DFT results

PBE0-D3(BJ) on r²SCAN+rVV10 geometries run on amorphous SiO2 network, one H2 molecule, at one cell's bottleneck, in a ring of 9 Si and 9 O atoms, centred 2.25 Å from the nearest atom of the undisturbed glass, closest contact H to O 2.18 Å (remark: not checked against measurements; a learned potential made the glass) finished: activation energy for permeation, from the gas phase to the top of the easiest path through the glass = 0.28 eV, diffusion activation energy ED (maximum along the most favourable pathway through the glass, measured from the most stable site) = 0.41 eV
HSE06 on r²SCAN geometries run on amorphous InGaZnO4, O atom (bonded to 1 Ga and 2 Zn; 2.72 Å from the defect) at interstitial H (charge -1; as H on metal; nearest metals Ga at 1.6 Å, Zn at 2.9 Å, Ga at 3.2 Å, In at 3.2 Å and Ga at 3.3 Å) (remark: such values missed their lab check; a learned potential made the glass; usually not the lowest form at this charge) finished: ¹⁷O quadrupole coupling C_Q (eQV_zz/h) = 5.56 MHz
rev-vdW-DF2//r²SCAN+rVV10 run on Si(100) (2×1) reconstructed surface with every dimer atom capped by one H, reaction Ru(C6H6)(chd) → Ru(C6H6)* + chd (Ru(C6H6)(chd) = (benzene)(1,3-cyclohexadiene)ruthenium), 1.18 nm² cell (remark: r2SCAN+rVV10 missed its lab check on barriers; a lower path may exist; from a constrained structure, not a true saddle; the products lie above the transition state) finished: transition-state energy relative to the adsorbed state = 1.55 eV, saddle-point energy relative to the isolated reactants = 0.99 eV
rev-vdW-DF2 run on loss of one CH3CH(CH2)CH3 ligand from Al(CH3CH(CH2)CH3)2(Me-amd)* to give Al(CH3CH(CH2)CH3)(Me-amd)* + CH3CH(CH2)CH3* on NiAl(110) (Al/Ni-terminated), Me-amd: N,N'-dimethylacetamidinate (remark: this method missed its lab check) finished: reaction barrier measured from the adsorbed reactant = 0.28 eV, ETS − E(gas-phase reactant) = -1.24 eV
r²SCAN on r²SCAN+rVV10 geometries run on clean (100) surface of TiN, Cl atom (in Cl3Si; bonded to Si) of reacted SiCl4 (split into Cl3Si (on Ti) and Cl (on Ti)), coverage 0.86 per nm² (remark: other products may be lower) finished: Cl Bader charge (ground state) = -0.74 e
rev-vdW-DF2 run on dissociation of adsorbed Hf(CH3NCH2) into Hf* and CH3NCH2* on Hf/N-terminated HfN(100) (remark: this method missed its lab check; the program warned about an electronic state) finished: reaction barrier measured from the adsorbed reactant = 1.67 eV
HSE06 run on HfO2 in Pca21, W on Hf's site next to a vacancy of Hf, in the lowest form on its migration path (remark: a rival form or path lies close; not checked against measurements) finished: defect relaxation volume in charge state -2 at EF = E_VBM = 7.0 Å^3, relaxation volume at charge -2, Fermi level at the bottom of the conduction band = 4.2 Å^3
ωB97M-V//ωB97X-D3(BJ) run on gas-phase ion-pair formation e⁻ + AlMe2(Me-amd) → AlMe2⁺ + Me-amd⁻ + e⁻, Me-amd: N,N'-dimethylacetamidinato (remark: not checked against measurements) finished: 0 K thermochemical limit for the reaction = 9.52 eV
PBEsol ΔSCF on r²SCAN+rVV10 geometries run on NiSi(010) (clean surface, Pnma indexing, b = shortest axis), Cl atom (bonded to Hf, and to Si of the surface) of intact adsorbed HfCl4, coverage 0.89 per nm² (remark: its lab check passed, but had no case like this; the thin slab distorts; the surface is metastable, as it has a lower form) finished: Cl 2p3/2 BE (vs. EF, one-point calibration to experiment) = 199.46 eV
B2GP-PLYP-D3(BJ)//ωB97X-D3(BJ) run on the gas-phase dissociative ionization e⁻ + SiF2(NMe2) → SiF2 + NMe2⁺ + 2 e⁻ (remark: not checked against measurements; a ground state's spin is unsure; the ion is taken intact, though it has a lower isomer) finished: 0 K thermochemical limit for the reaction = 10.92 eV
HSE06 ΔSCF on r²SCAN+rVV10 geometries run on amorphous Si3N4 with 4.3 NH2 and 4.3 NH per nm², Cl atom (in Cl3Hf; bonded to Hf; one of 3 alike) of the adsorbed product of the step N-H* + HfCl4 → N-HfCl3* + HCl, coverage 0.86 per nm² (remark: not checked against measurements; one small patch, and a learned potential made the glass; the surface is metastable, as it has a lower form; the product may have lower forms) finished: Cl 2p3/2 core-level shift with respect to Hf-bound Cl in gaseous HfCl4 = -3.55 eV
r²SCAN+rVV10 run on TiBr4 on freestanding 1L-MoS2, coverage 0.72 per nm², intact finished: shortest nonbonded Ti···S distance between adsorbate Ti and surface S = 4.08 angstrom, largest change in Br-Ti bond length on adsorption = 0.003 angstrom
DD-r²SCAN run on 3C-gallium phosphide, N–H complex (N_P–H_i), in its lowest form at each charge (remark: not checked against measurements) finished: lowest principal value of the elastic dipole tensor for q = +1, EF = E_VBM (positive = expansive) = -6.4 eV, intermediate principal double-force moment of the defect (elastic dipole, positive = expansive), charge +1, Fermi level at the top of the valence band = -6.4 eV, largest principal value of the elastic dipole tensor in charge state +1 with the Fermi level at the VBM (positive for lattice expansion) = 4.7 eV
B3LYP-D4/C-PCM run on first intermediate in HF-induced Ge–O bond rupture in water for a GeCl2(OH)–OGeH3 cluster representing GeO2, 3 further explicit waters, etchant at 1 mol/L, associative path; at this point: adduct finished: internuclear distance of the scissile Ge–O bond to the leaving group = 1.791 angstrom, Ge–F bond distance (new bond) = 1.858 angstrom, angle between the newly bound group and the leaving group at the reaction center = 90 degrees
CCSD(T)//ωB97X-D3(BJ) run on gas-phase dissociative ionization e⁻ + AlH(NMe2) → Al(NMe2) + H⁺ + 2 e⁻ (remark: not checked against measurements) finished: 0 K thermochemical limit for the reaction = 15.36 eV
ωB97M-V//ωB97X-D3(BJ) run on the gas-phase dissociative ionization e⁻ + Ti(MeCp)I3 → TiI3⁺ + MeCp + 2 e⁻ (remark: not checked against measurements) finished: 0 K thermochemical limit for the reaction = 11.78 eV
HSE06 on r²SCAN geometries run on non-crystalline Ga-Zn oxide of metal composition Ga:Zn = 2:1, O vacancy (charge +1; the missing O was bonded to 3 Ga; nearest metals Ga at 1.6 Å, Ga at 1.9 Å, Ga at 2.1 Å, Zn at 3.2 Å and Ga at 3.2 Å) (remark: not checked against measurements; a learned potential made the glass; this form is never the stable one in HSE06) finished: rms width of the whole ESR spectrum from In, Ga and H hyperfine coupling = 79.4 mT, rms EPR linewidth ΔB_rms (whole pattern, In, Ga and H hyperfine structure, top-contributing nucleus left out) = 54.4 mT, effective fraction of the ~170-atom cell over which the spin is delocalised (participation ratio) = 0.041
RPBE//rev-vdW-DF2 run on SiCl3F(ads) → SiCl3(ads) + F(ads) on Si-terminated TaSi2(10-12) (remark: the saddle is mainly another motion than the bond's breaking; the reactant is unbound in this method, so this means little) finished: reaction barrier measured from the adsorbed reactant = 0.88 eV
transition-state theory on optB88-vdW//r²SCAN+rVV10 run on bare Ru(0001) surface, reaction HfCp(NMe2)3 → C11H22HfN3* + H* (by C-H scission; HfCp(NMe2)3 = (cyclopentadienyl)tris(dimethylamido)hafnium) at a full inhibitor layer of HCOOH (bound by HCOOH → CHO2* + ½ H2; 7.6 per nm²), 1.57 nm² cell, gas at 10 Pa (remark: not checked against measurements; a product has no bond to the surface, and might desorb; an unconfirmed saddle; assumes that the H is carried off; the inhibitors move aside, over an unknown barrier; with estimated vibrations) finished: log10(net TOF / s⁻¹) at 150 °C, without competing reactions = -5.9, log10(net TOF / s⁻¹) at 250 °C, without competing reactions = -6.2, log10(net TOF / s⁻¹) at 350 °C, without competing reactions = -6.3
LDA run on rutile cell of 8 TiO2 formula units with 1 Ti replaced with Ca and 2 H inserted interstitially, lowest arrangement found, stress-free, space group Cm, the ideal rutile cell's axes a ≤ b (remark: not checked against measurements; undoped rutile TiO2 comes out much too soft; includes local shifts around the defects) finished: mean polar displacement Δ_Ti along a = 0.037 angstrom, average Ti polar off-centering along b = 0.016 angstrom, site-averaged Ti polar displacement δc = 0.000 angstrom, ionic polarisation using formal charges = 7.3 μC/cm2
r²SCAN-D4//ωB97X-D3(BJ) run on gas-phase dissociative ionization e⁻ + AlMe(NH2) → Al(NH2)⁺ + CH3 + 2 e⁻ (remark: not checked against measurements) finished: 0 K thermochemical limit for the reaction = 9.98 eV
r2SCAN run on non-crystalline In–Ga–Zn oxide with [In]:[Ga]:[Zn] = 4:2:3, O atom (bonded to 1 In and 2 Ga; 3.36 Å from the defect) at interstitial H (charge +1; as a hydroxyl; nearest metals Zn at 2.5 Å, In at 2.6 Å, In at 2.9 Å, In at 3.1 Å and Ga at 3.2 Å) (remark: not checked against measurements; a learned potential made the glass; without the cell's charged background, about 0.2 eV higher per unit of positive charge; with the core hole its sign may differ) finished: initial-state contribution to the O 1s binding energy shift from the average over O atoms in the defect-free film = 0.29 eV, O 1s binding energy shift without final-state effects, relative to the same atom in the absence of the defect = -0.03 eV
rev-vdW-DF2 run on B adatom on Rh(111), 1.8 B atoms/nm², most stable site finished: greatest distance moved by a host atom = 0.11 angstrom, lattice distortion energy of the host = 0.16 eV
r2SCAN run on amorphous In-Ga-Zn oxide (In:Ga:Zn = 1:3:6), O atom (bonded to 2 Ga and 2 Zn; 2.66 Å from the defect) at an O vacancy (charge 0; the missing O was bonded to 2 Ga and 1 Zn; nearest metals Ga at 1.3 Å, Ga at 1.7 Å, Zn at 2.3 Å, Ga at 3.1 Å and Zn at 3.1 Å) (remark: not checked against measurements; a learned potential made the glass; with the core hole its sign may differ) finished: initial-state contribution to the O 1s binding energy shift from the average over O atoms in the defect-free film = 0.43 eV, O 1s binding energy shift without final-state effects, relative to the same atom in the absence of the defect = -0.07 eV
PBEsol on r²SCAN geometries run on interstitial Ru in amorphous AlN, mean over cells' lowest sites (remark: not checked against measurements; a learned potential made the glass; charge or spin leaves the guest in some cells; inside a band) finished: (4+/3+) CTL above the VBM = -0.36 eV, (3+/2+) CTL above the VBM = -0.19 eV
optB88-vdW//r²SCAN+rVV10 run on NH2/NH3-terminated AlN(0001), with NH2 on 3/4 and NH3 on 1/4 of the topmost Al atoms, reaction N-H* + MoO2Br2 → N-MoO2Br* + HBr, 1.00 nm² cell (remark: not checked against measurements; the adsorbed by-product has given its proton to another atom; the polar slab has an unscreened field) finished: E(adsorbed products) − E(separated reactants) = -0.39 eV, E_des of the gaseous product = 0.64 eV
r²SCAN+rVV10 run on Hf0.5Zr0.5O2 with the monoclinic P21/c structure, Lu acceptors on 6.25% of the cation sublattice, O-site vacancies (1.56%) providing charge compensation, clamped to the polar phase's (111) plane at +2% biaxial strain, in its own lowest orientation, one quasi-random Hf15Zr15Lu2O63 cell finished: mean net Bader charge of Lu = 2.19 e, mean net Bader charge of Hf = 2.72 e, mean net Bader charge of Zr = 2.68 e, mean net Bader charge of O = -1.35 e
LC-ωPBE-D3(BJ)/SMD//B3LYP-D4 run on aqueous Si(CH3)(NH2)2-NHSiH3 + HF reaction (Si–N cleavage, SiCN cluster model), 3 further explicit waters, etchant at 1 mol/L, associative path (remark: this method missed its lab check) finished: G(reactant complex) − G(separated reactants) at 25 °C = -5.9 kJ/mol, Gibbs free energy of the first transition state (Si-O bond formation) relative to the separated reactants at 25 °C = 20.5 kJ/mol, Gibbs free energy of the first intermediate (adduct) relative to the separated reactants at 25 °C = -6.0 kJ/mol, G_rel of the 2nd TS (2 H transfers, T = 25 °C, zero at isolated reactants) = 8.6 kJ/mol, Gibbs energy ΔG of the 2nd intermediate (addition complex) relative to the infinitely separated reactants at 25 °C = -3.5 kJ/mol, ΔG(separated reactants → TS3) at 25 °C with 2 H transfers in TS3 = -5.7 kJ/mol
HSE06-D3(BJ)//r²SCAN+rVV10 run on amorphous Al2O3 surface bearing 7.2 OH groups per nm², reaction MoCl5 → MoCl4* + Cl* at a full inhibitor layer of iodoethane (bound by EtI + H* → C2H5* + HI; 4.5 per nm²), less one molecule per cell,, 1.11 nm² cell (remark: not checked against measurements; a higher saddle may lie on the way; an unconfirmed saddle; one patch of a glass that a learned potential made; the slab has a lower form) finished: saddle-point energy relative to the isolated reactants = -0.45 eV, transition-state energy relative to the adsorbed state = 0.39 eV, shift of the transition-state energy by the inhibitor, inhibited less uninhibited surface, each at its best site = 1.51 eV
a collision-limit estimate on r²SCAN-D4//PBE0-D3(BJ) run on gas-phase reaction BMe2(Me-amd) → BMe(Me-amd) + Me, Me-amd: N,N'-dimethylacetamidinato (remark: not checked against measurements) finished: upper limit of log10 k∞ (k∞ in s⁻¹) at 200 °C = -15.3, upper limit of log10 k∞ (k∞ in s⁻¹) at 300 °C = -9.4, upper limit of log10 k∞ (k∞ in s⁻¹) at 400 °C = -5.2
PBEsol run on CrB-type HfAl in Cmcm (remark: not checked against measurements) finished: aa component of the squared intraband plasma frequency, (ħω_p,aa)² = 39.8 eV², b-axis Drude plasma energy squared = 11.5 eV², squared Drude plasma frequency (ħω_p)² along c = 13.8 eV²
r²SCAN+rVV10 on rescaled rev-vdW-DF2 geometries run on I in place of one W atom 2.2 Å below the W(110) surface (remark: the same calculation in rev-vdW-DF2 missed its lab check on pure metals) finished: I-for-W substitutional energy with μ(I) = E(HI, gas) − ½E(H2, gas) and μ(W) = E(solid W) per atom = 5.42 eV, segregation energy E_seg with respect to the same type of site at a depth of 4.4 Å (negative if this site is favoured) = 0.22 eV